| crystal | case | functional | remark | kinetic energy of the oxygen atom's motion normal to the surface at 58.94 fs into the trajectory [eV] |
|---|---|---|---|---|
| reconstructed variant of F-bearing amorphous Al2O3 | recoil ejection of O from the surface, single recoil event of 12.66 eV, O knocked outward at 0° to the surface normal, starting 1.41 Å below the highest atom, 3 O-Al bonds to the substrate, 1.11 nm² supercell at 0 K | r²SCAN molecular dynamics | a learned potential made the glass | 0.96 |